Simulation summary

r²SCAN-D4/SMD//B3LYP-D4 with 12 explicit outer waters predicts that the proton dissociation step [Ru(C₃H₄N₂)₂(H₂O)₄]^3+ <=> [Ru(C₃H₄N₂)₂(OH)(H₂O)₃]^2+ + H^+ in water (ligand, in any protonation state: pyrazole) (remark: the same calculation in ωB97M-V/SMD missed its lab check; the method's mean absolute error on like measurements is 2.6 log units) has a pKa at 25 °C of -1.9.

r²SCAN ΔSCF on r²SCAN+rVV10 geometries gives a surface Hf atom (bonded to 6 O, and to O of the adsorbate; 1.4 Å below the adsorbate-free surface's top heavy atom) beside adsorbed atomic O on clean m-HfO₂(1̄11) (coverage 0.76 per nm²) (remark: its lab check passed, but had no case like this; its calibration, in a metal, may not carry over; less sure for a transition metal in a compound) a core-level Hf 4f7/2 binding energy (from the vacuum level of the adsorbate-free surface, calibrated to one measured line) of 21.86 eV.

r²SCAN gives the Hᵢ-Zr_{Al} associate in wurtzite AlN (charge 0) a Bader charge of N (one atom 3.4 Å from the defect's centre) of -2.39 e, a Bader charge of Al (one atom 3.5 Å from the defect's centre) of 2.40 e, a Bader charge of N (mean over 2 atoms 4.1 Å from the defect's centre) of -2.39 e, a Bader charge of Al (one atom 4.5 Å from the defect's centre) of 2.40 e, a Bader charge of Al (one atom 4.7 Å from the defect's centre) of 2.40 e and a Bader charge of Al (one atom 5.3 Å from the defect's centre) of 2.40 e.

PBEsol ΔSCF on r²SCAN+rVV10 geometries gives a surface Zn atom (bonded to 3 O, and to Cl of the adsorbate; level with the adsorbate-free surface's top heavy atom; Zn-O 1.89 to 2.00 Å, Zn-adsorbate Cl 2.46 Å) beside reacted HCl (split into Cl (on Zn) and H (on O)) on clean (101̄0) surface of wurtzite ZnO (coverage 0.75 per nm²) (remark: its lab check passed, but had no case like this; its calibration, in a metal, may not carry over; other products may be lower) a core-level Zn 2p3/2 binding energy (from the vacuum level of the adsorbate-free surface, calibrated to one measured line) of 1026.37 eV.